Simulation summary

[r²SCAN+SOC] Mg2CdSc6Zn3 in Cmmm: density of states within about 0.4 eV of the Fermi energy = 0.808 states/eV per atom
[HSE] cubic SmRh3C in Pm-3m: net magnetization = 1.02 μB/atom
[GGA-PBEsol] monoclinic AuGeAs2 in C2/m, +3% biaxial strain in the (100) plane, other dimensions held (remark: without LO-TO splitting): highest-frequency Γ mode without LO–TO splitting = 223 cm^-1
[r²SCAN] orthorhombic Ga in Cmcm, at 12 GPa (remark: doubtful): ⟨vF⟩ = 15.22 10⁵ m/s